Calculated properties

formula; space group; case; method; remark; result
AgScO2; P3m1; -; r²SCAN; doubtful; hole effective mass (harmonic mean over directions) 2.952 m0
W3MoO12; Cm; +1.2% uniaxial strain along [100]; PBEsol; doubtful; hole effective mass (harmonic mean over directions) 1.765 m0
CaCrO4; I41/amd; -1.5% biaxial strain in the (001) plane; revPBE; -; "hole effective mass (harmonic mean over directions) 4.956 m0; energy difference ΔE with respect to the unstrained lattice 2.229 meV/atom; average in-plane stress (σ_xx + σ_yy)/2 (tensile > 0) -1.659 GPa"
ordered GaP0.875Sb0.125; Cm, #8; +3% strain applied along the [010] axis; GLLB-SC; -; hole effective mass (harmonic mean over directions) 0.244 m0
cubic perovskite SnPbO3; Pm-3m, #221; under 9 GPa; MS2; doubtful; hole effective mass (harmonic mean over directions) 1.380 m0
PbGe4Se2Te3; Cm, #8; -; PBEsol; doubtful: the gap is so narrow that the bands may be inverted; hole effective mass (harmonic mean over directions) 0.076 m0
SrPbTi2O6; P4/mmm; at 12 GPa; r²SCAN; -; hole effective mass (harmonic mean over directions) 0.823 m0
Li2SiO3; Cmc21; -; rev-vdW-DF2; -; hole effective mass (harmonic mean over directions) 2.463 m0
Mg6Cd2S5Se3; P3m1, #156; +3% biaxial (0001) strain at constant perpendicular cell length; PBEsol; -; "hole effective mass (harmonic mean over directions) 0.444 m0; energy difference ΔE with respect to the unstrained lattice 15.78 meV/atom; average in-plane stress (σ_xx + σ_yy)/2 (tensile > 0) 3.368 GPa"
ordered Ge0.25Si0.75O2; P2/m, #10; -1% (001) biaxial strain; LDA; -; hole effective mass (harmonic mean over directions) 1.296 m0
Ba3Ti2PbO9; Amm2; at 8 GPa; PBE; doubtful; hole effective mass (harmonic mean over directions) 1.373 m0
La2YAl3O9; P-3m1; +1.6% uniaxial strain along [11-20], other dimensions held; r2SCAN+D3(BJ)-ATM; -; "hole effective mass (harmonic mean over directions) 0.879 m0; energy difference ΔE with respect to the unstrained lattice 3.483 meV/atom; uniaxial stress (tension positive) 6.521 GPa"
cubic perovskite ZnKF3; Pm-3m, #221; -; PBEsol+D3(BJ); doubtful; hole effective mass (harmonic mean over directions) 1.118 m0
VMn2BiO7; Cm, #8; +1% (001) biaxial strain; LAK; -; "hole effective mass (harmonic mean over directions) 2.412 m0; largest single-site spin moment (m_max) 3.765 μB"
ordered In0.6Ga0.4P; R3m, #160; -4.5% (0001) biaxial strain; PBEsol; -; "hole effective mass (harmonic mean over directions) 0.181 m0; energy difference ΔE with respect to the unstrained lattice 48.22 meV/atom; average in-plane stress (σ_xx + σ_yy)/2 (tensile > 0) -7.757 GPa"
BaNiF4; Cmc21; -1.5% uniaxial strain along [100]; LAK; doubtful; hole effective mass (harmonic mean over directions) 7.397 m0
TaLi7O6; R3, #146; constrained to the Li7BiO6 lattice; PBEsol; -; hole effective mass (harmonic mean over directions) 1.203 m0
PtCs2C2; P-3m1, #164; +1.5% strain applied along the [0001] axis; SCAN; doubtful; hole effective mass (harmonic mean over directions) 0.401 m0
Zn4MgSe3Te2; R3m, #160; -; PBEsol; -; hole effective mass (harmonic mean over directions) 0.235 m0
TaInBa2O6; P4/mmm, #123; -; WC; doubtful; hole effective mass (harmonic mean over directions) 0.664 m0
In2AlN3; Cmcm, #63; -; LDA; doubtful; hole effective mass (harmonic mean over directions) 0.193 m0
ZnGaInO4; R3m, #160; -3% axial strain along [11-20] at fixed cross-section; PBEsol; doubtful; hole effective mass (harmonic mean over directions) 1.033 m0
Ag2AlInTe4; I-4; -; PBEsol; -; hole effective mass (harmonic mean over directions) 0.179 m0
AlIn6Sb7; Cm, #8; constrained to the Ga6AlSb7 lattice; PBE; -; hole effective mass (harmonic mean over directions) 0.095 m0
ordered Sc0.75In0.25N; C2/m, #12; -0.5% (001) biaxial strain; LDA; -; hole effective mass (harmonic mean over directions) 0.564 m0
alpha-cristobalite SiO2; P41212; +3.38% shear strain between [110] and [001]; PBEsol; -; "hole effective mass (harmonic mean over directions) 1.808 m0; energy difference ΔE with respect to the unstrained lattice 3.787 meV/atom; σ_shear 2.401 GPa"
NbTaSc2O8; P2, #3; shear strain of +6.75% between the [010] and [100] directions; optB88-vdW; doubtful; hole effective mass (harmonic mean over directions) 3.465 m0
YScO3; P63/mmc, #194; -; PBE; doubtful; hole effective mass (harmonic mean over directions) 2.198 m0
Sc2Ge2Se5; P-3m1, #164; -; LDA; -; hole effective mass (harmonic mean over directions) 0.856 m0
NiMgO2; P3m1, #156; -; PBE; -; "hole effective mass (harmonic mean over directions) 1.568 m0; largest single-site spin moment (m_max) 1.581 μB"
SnZnO2; P4mm, #99; -; LDA; -; hole effective mass (harmonic mean over directions) 1.173 m0
GaScO3; R32, #155; -; PBE; doubtful; hole effective mass (harmonic mean over directions) 1.443 m0